Calculated properties

ScZr2C3 [I4/mmm]; DFT (LDA); density of states within about 0.2 eV of the Fermi level 0.321 states/eV per atom
TiGeO$_4$ [No. 65]; GW (G₀W₀@PBEsol); calculated smallest direct gap 2.893 eV
Fe$_4$RhCo$_3$ [No. 123], at 9 GPa; DFT (r2SCAN); magnetic moment 2.34 μB per atom
Ni$_3$TeO$_6$ [No. 146], -3% biaxial strain in the (0001) plane; DFT-PBEsol; magnetic moment 0.20 μB per atom
HfZrO$_4$ [No. 59], -3% biaxial strain in the (001) plane, other dimensions held; revTPSS; hole mass (harmonic mean over directions) 1.010 m_e
Co$_2$GaSn [No. 123], at 3 GPa; DFT-PBE (remark: doubtful: the average over energy may be far from the value at the Fermi level itself, and can even change the other way); density of states within about 0.2 eV of the Fermi level 0.431 states/eV per atom; spin polarisation near the Fermi level 21.50 %
SnO2 [P6222]; r²SCAN+D3(BJ); calculated band gap 2.34 eV; vs experiment: SnO2 (rutile, P42/mnm): band gap 3.7 eV
Pt2Sb3 [P63/mmc]; SevenNet-0 (machine-learned potential); elastic constant C11 62.29 GPa; elastic constant C12 136.6 GPa; elastic constant C13 75.98 GPa; elastic constant C33 120.6 GPa; elastic constant C44 -0.20 GPa